trigonal Ba$_3$NbCr$_2$O$_9$ [P-3m1] was studied in rMS-RPBEl, where its electronic density of states near the Fermi level (within about 0.4 eV) equals 0.397 states/eV per atom and its maximum local spin moment equals 2.351 Bohr magnetons.